DFT results

Within HSE06, Rb4GaI5(100) surface [I4, #79] (thickness t = 11.2 Å) is found to have a conduction band minimum below the vacuum level of 1.38 eV.
Within PBEsol, Ni_Co in Li2CoCrO4 [P2/m, #10] (site fraction 1/8) is found to have an a-axis lattice constant of 4.913 Å, a length of lattice vector b of 2.830 Å, a c-axis lattice parameter of 5.002 Å, a mean distance between the dopant and its 6 nearest neighbours of 2.006 Å and a ΔV/V (per-atom volumes) of 0.301 %.
Within PBEsol, MgYSc [P4/nmm, #129] is found to have a volume of 25.6 A^3/atom.
Within HISS, La12PdAuIn4 [P-62m] is found to have a C33 of 46.77 GPa, a C44 of 22.30 GPa, a frequency of the highest optical mode at Γ in the computed cell of 124.4 1/cm, a Poisson's ratio (Voigt–Reuss–Hill average) of 0.308, a longitudinal wave speed c_L in a polycrystal of 2.940 km s⁻¹ and a polycrystalline transverse sound velocity of 1.548 km s⁻¹.
Pd substituting for Ni in Sc2Ni2O7 [Fd-3m] (1 in 8) was studied in HSE06, where its a-axis lattice constant equals 9.459 Å, its mean distance between the dopant and its 6 nearest neighbours equals 1.941 Å and its ΔV/V (per-atom volumes) equals 1.468 %.
Pd substituting for Cu in TaRhCu4 [F-43m] (6.25% Pd) was studied in r²SCAN, where its a-axis lattice constant equals 6.741 Å, its mean distance between the dopant and its 6 nearest neighbours equals 2.438 Å and its ΔV/V (per-atom volumes) equals 1.524 %.
Within HSE06, Sr2CuGe2(001) surface [C2/m, #12] (thickness t = 9.9 Å) is found to have an electronic density of states near the Fermi level (within about 0.2 eV) of 0.626 states/eV per atom.
Within r²SCAN, P_As in thortveitite-type Ca2As2O7 (site fraction 1/6) (remark: doubtful: two programs disagree under PBEsol) is found to have a substitution energy of -3.86 eV.